First-principles data

N12 gives Mg substituting for Ta in L12 TaCo3 in Pm-3m (1 in 8) a substitution energy of 1.98 eV. PET-MAD-S 1.6 (machine-learned potential) predicts that Pb substituting for In (next to 2 Sb and 4 Se) in In2SbSe in P4/mmm (1 in 16) has a substitution energy of -0.07 eV. DFT (LDA) gives chlorine on the bromine site (Cl$_{Br}$) (site 1 of 3) in Rb$_{2}$CuBr$_{3}$ in Pnma (1 in 24) (remark: doubtful: it includes the strain energy of another functional's geometry) a substitution energy of -0.20 eV. DFT-PBEsol predicts that Fe substituting for Ni (16-fold site) in TaNi5 in F-43m (1 in 20) has a substitution energy of 0.57 eV. MS2 predicts that Ru substituting for Cd in CdAs2 in I4122 (1 in 8) (remark: doubtful: it includes the strain energy of another functional's geometry) has a substitution energy of 2.06 eV. PET-OMat-S (machine-learned potential) predicts that silicon on the aluminum site (Si$_{Al}$) (site 1 of 2) in Ga$_{4}$Al$_{3}$Sb$_{7}$ in P1 (1 in 6) has a substitution energy of 1.02 eV. MACE-MPA-0 (machine-learned potential) gives chlorine on the oxygen site (Cl$_{O}$) in Y$_{3}$ScO in R$\bar{3}$m (1 in 7) a substitution energy of 3.88 eV. PET-OMat-S (machine-learned potential) gives zirconium on the tin site (Zr$_{Sn}$) in NiAs-type PtSn in P6$_{3}$/mmc (1 in 16) a substitution energy of -0.60 eV. PET-OMat-S (machine-learned potential) gives N substituting for S in CrSnS2 in P-1 (1 in 16) a substitution energy of 1.44 eV. PET-OMat-S (machine-learned potential) gives Li substituting for Cu in MgCu2SbS4 in I-42m (1 in 8) a substitution energy of -1.71 eV. optPBE-vdW gives palladium on the gold site (Pd$_{Au}$) (site 2 of 3) in Y$_{2}$Au$_{4}$ZnGa$_{3}$ in C222 (1 in 12) (remark: doubtful: it includes the strain energy of another functional's geometry) a substitution energy of -0.53 eV. optB88-vdW predicts that palladium on the iridium site (Pd$_{Ir}$) (site 1 of 3) in Sr$_{2}$MgIr$_{4}$Sb$_{3}$ in C222 (1 in 12) (remark: doubtful: it includes the strain energy of another functional's geometry) has a substitution energy of -0.68 eV.